Calculated properties

WSeTe in #164, 2D slab, 2 layers thick by HSE06@PBE → VBM depth below vacuum 4.34 eV
Sn2SSe in Pmc21, sheet, 2 layers by DFT (r2SCAN) (remark: doubtful) → VBM depth below vacuum 4.61 eV
Al4P3As in #8, (010) slab, d_slab = 3.9 Å by PW91 → VBM depth below vacuum 5.81 eV
Sn2S3Se in #6, 2D slab, 2 layers thick by PBE+D3(BJ) → VBM depth below vacuum 6.35 eV
GeSiP2, 2D slab by PBE+D3(BJ) → VBM depth below vacuum 5.73 eV
In6TeSe3S2, 2D slab by DFT (PBEsol) → VBM depth below vacuum 5.96 eV
VLiOS in #160, (11-20) slab, d_slab = 7.4 Å by DFT (PBEsol) (remark: doubtful: the cells may differ in a second way, such as a distortion that only some of them made, so their differences needn't come from the stated change) → VBM depth below vacuum 3.95 eV
Ge5S2Te3 in Cm, (010) surface, 4.0 Å film by DFT (PBE) → VBM depth below vacuum 4.88 eV